Calculated properties

Q: What does r²SCAN with HSE06 band edges give for Ti on Cu's site in Cu2O in Pn-3m (remark: such peaks were too low in GaN; this method missed its lab check on levels)?
A: The luminescence band maximum for radiative capture of an electron by the defect with charge +2 is 1.10 eV.

Task: estimate the r²SCAN with HSE06 band edges result for cobalt substituting for beryllium in wurtzite BeO (remark: such peaks were too low in GaN; this method missed its lab check on levels).
Answer: E_em (radiative h⁺ capture, initial charge -1) 5.33 eV

Q: What does r²SCAN with HSE06 band edges give for interstitial zinc in hafnon (HfO4Si) (remark: a lower state may be missing; such peaks were too low in GaN)?
A: The E_em (radiative h⁺ capture, initial charge 0) is 2.68 eV.

Q: What does r²SCAN with HSE06 band edges give for substitutional scandium in cubic diamond (C) (remark: such peaks were too low in GaN; this method missed its lab check on levels)?
A: The luminescence band maximum for radiative capture of an electron by the defect with charge 0 is 2.83 eV.